| Crystal | Symmetry | Case | Theory | Result |
|---|---|---|---|---|
| Cu3Pd5 | Cmmm | - | r²SCAN+rVV10 | ρ_calc 11.08 g cm⁻³; energy relative to competing phases 17 meV atom⁻¹; E_coh 4.40 eV/atom; D(E_F) 0.91 per eV per atom |
| BaO3Sc | Pm-3m | - | DFT (PBEsol) | shear modulus G 54 GPa; elastic modulus 143 GPa |
| Hf2SnN MAX phase | P63/mmc | - | DFT (r2SCAN) | magnetic moment 0.00 μB per atom |
| GaO4Sb | Cmmm | - | DFT (PBEsol) | atomic volume 10.9 Å^3/atom |
| Sn3Te | P4/mmm | (210) slab | r²SCAN+rVV10 | γ_surf 0.53 J/m2 |
| chalcopyrite As2SiZn | I-42d | - | r²SCAN+D4 | magnetic moment 0.00 μB per atom |
| B2GeIr5Mg2 | P4/mbm | - | DFT (r2SCAN) | ħω_p (minimum over directions) 3.12 eV; max. eigenvalue of the ω_p tensor 4.98 eV; plasma energy along the a direction 3.12 eV; intraband plasma frequency for b-axis polarisation 3.12 eV; plasma frequency for light polarized along c 4.98 eV; v_F (rms) 7.79 10⁵ m/s |
| Ca3SnTe4 | P4/mmm | - | DFT (r2SCAN) | minimum anti-site pair energy 0.27 eV |
| Bi4S3Te3 | R3m | - | r²SCAN+rVV10 | magnetic moment 0.00 μB per atom |
| CaCd7Mg8O16 | P-1 | - | r²SCANh | theoretical bandgap energy 3.10 eV |
| BrLa2N | P6_3/mmc | - | DFT (r2SCAN) | bulk elastic modulus 72 GPa |
| AlCd2CuSe4 | I-4 | - | r²SCAN+rVV10 | shear modulus G 21 GPa; elastic modulus 56 GPa |